First-principles data

HSE06@PBE gives Ga2Al3P2As3 (Imm2) a computed lowest direct band-gap energy E_dir of 2.005 eV.
PBE gives a two-dimensional (2D) nanosheet of Sb2STe2 (R3m) (1L) a computed electronic band gap of 0.89 eV.
PBEsol predicts that the (110) surface of MnCoPtNi intermetallic (Pmm2) (8.5 Å thick film) has a computed electronic band gap of 0.00 eV.
LDA predicts that a two-dimensional (2D) nanosheet of MoWS2Te2 (in-plane strain εxx = εyy = +2.4%) has an E_vac − E_CBM of 4.22 eV.
LDA gives PtNi3 (Cmmm) a mean density of states in a window of roughly ±0.4 eV centred on EF of 1.544 states/eV per atom, a spin polarization P close to the Fermi level of -52.73 % and a largest atomic spin magnetic moment of 0.750 Bohr magnetons.
PBE+D4 gives a GaIn2NAs2(100) slab (Imm2) (3.8 Å thick film) an E_vac − E_CBM of 3.75 eV.
PBEsol gives a neutral Zn vacancy in Mg3ZnO4 (Cmmm) (under -1% of biaxial strain in the (001) plane ({110} on the underlying cubic axes), 32-atom cell, from the pure elements) a formation enthalpy of 5.22 eV.
PBEsol gives sodium lithium silver chloride (NaLi2AgCl4) (R3m) a mean atomic volume of 18.8 Å³ per atom.
PBE+D3(BJ) predicts that wurtzite AlN (P63mc) (remark: doubtful: it includes the strain energy of another functional's geometry) has a heat of formation of -1.50 eV atom⁻¹. In the lab, it shows a formation enthalpy of -318 kJ/mol (298.15 K).
PBE+D3(BJ) predicts that Sb4SSe2Te3 (Cm) has a heat of formation of -0.22 eV atom⁻¹.
PBE gives the (110) surface of potassium silver selenide (KAg3Se2) (C2/m) (12.7 Å thick film) an average nearest-neighbor distance ⟨dNN⟩ of 2.663 Å, a vertical distance between the film's topmost and bottommost nuclei of 12.91 Å and a minimum distance between any two atoms of 2.490 Å.
r2SCAN predicts that the (010) surface of PtCu5 intermetallic (Cmmm) (5.4 Å thick film) (remark: doubtful) has an electron work function of 4.51 eV.
PBE+D3(BJ) predicts that substitutional bismuth on the sulfur site (Bi_S) in lithium sulfide (Li2S) (Immm) (+3.6% biaxial strain in the (110) plane, 1/8 doping) has a total spin magnetic moment of the cell of 0.910 Bohr magnetons and a largest atomic spin magnetic moment of 0.312 Bohr magnetons.
PBEsol predicts that the (100) surface of gallium aluminum phosphide (GaAl4P5) (I-4) (4.3 Å thick film) has an ionization energy of 5.78 eV.
rVV10 predicts that GeGaSbTe4 (R3m) has a mean atomic volume of 30.1 Å³ per atom.
SevenNet-0 (machine-learned potential) gives a Ti3CN2(10-10) slab (P-3m1) (10.5 Å thick film) a γ_surf of 2.74 J/m^2.
PBE predicts that the (010) surface of TiAl (C2/m) (10.2 Å film) has a mean density of states in a window of roughly ±0.2 eV centred on EF of 0.725 states/eV per atom.
rev-vdW-DF2 gives Zn substituting for B in GaBNSb (R3m) (1 in 7) a mean density of states in a window of roughly ±0.4 eV centred on EF of 0.175 states/eV per atom.
PBEsol gives CoPtNiAl3 (C2/m) a mean density of states in a window of roughly ±0.4 eV centred on EF of 0.514 states/eV per atom, a spin polarization P close to the Fermi level of -6.60 % and a largest atomic spin magnetic moment of 0.413 Bohr magnetons.
r2SCAN gives a neutral missing carbon atom (v_C) (next to 5 Hf and 1 Ti) in Hf2TiC2N (I4mm) (30-atom simulation cell) an average displacement of first-nearest-neighbor atoms away from the defect site of 0.075 Å and a maximum change in position of a host atom of 0.151 Å.
revPBE+D3(BJ) predicts that magnesium copper oxide (MgCu2O3) (Pmmn) (remark: doubtful: it includes the strain energy of another functional's geometry) has a heat of formation of -1.17 eV atom⁻¹.
MS2 predicts that the (001) surface of HfTiO4 (P21) (5.0 Å film) has a computed lowest direct band-gap energy E_dir of 3.061 eV.
r2SCAN+SOC gives the (11-20) surface of TiTaC2 (R-3m) (7.7 Å film) a mean density of states in a window of roughly ±0.2 eV centred on EF of 0.326 states/eV per atom.
HSE06 gives a two-dimensional (2D) nanosheet of MnPbCl2I2 (P2/m) (1L) a largest atomic spin magnetic moment of 4.565 Bohr magnetons.